Formula; Case; Functional; Remark; Initial-state indium 1s core-electron binding energy minus its mean value in the film without defects [eV]; Change in the atom's initial-state In 1s binding energy on introducing the defect [eV]
a-InGaZnO4 (low density, 5.53 g/cc); "In atom (bonded to 6 O; to 5 O without the defect; 2.79 Å from the defect) at interstitial H (charge -1; as a hydroxyl; nearest metals Zn at 2.4 Å, Ga at 2.5 Å, In at 2.5 Å, In at 2.8 Å and Ga at 3.2 Å)"; r²SCAN; "not checked against measurements; a learned potential made the glass; metals trap two of the electrons, and in HSE06 such forms are almost never as stable as charge +1; includes a lasting rearrangement of the glass; without the cell's charged background, about 0.2 eV higher per unit of positive charge; with the core hole its sign may differ"; -0.20; 0.04